{"formula": "Cr2 Mg1 S4", "sg": "No. 12", "xc": "DFT (r2SCAN)", "net spin moment [μB per atom]": 0.00}
{"formula": "Ni4 Sn2 Sr1", "sg": "No. 140", "xc": "r2SCAN+rVV10", "net spin moment [μB per atom]": 0.00}
{"formula": "Se4 Te1", "sg": "No. 9", "xc": "rev-vdW-DF2", "net spin moment [μB per atom]": 0.00}
{"formula": "Fe3Ni6Zn", "sg": "P21/m", "xc": "DFT (r2SCAN)", "net spin moment [μB per atom]": 1.24}
{"formula": "Ga2 Mg1 N4 Sn1", "sg": "No. 121", "xc": "DFT (r2SCAN)", "net spin moment [μB per atom]": 0.00}
{"formula": "Fe13Pb2", "sg": "P-1", "xc": "DFT (r2SCAN)", "net spin moment [μB per atom]": 2.33}
{"formula": "Cu4 K1 Sb2", "sg": "No. 166", "xc": "DFT (r2SCAN)", "net spin moment [μB per atom]": 0.00}
{"formula": "Bi1 Pd1", "sg": "No. 14", "xc": "DFT-PBEsol", "net spin moment [μB per atom]": 0.00}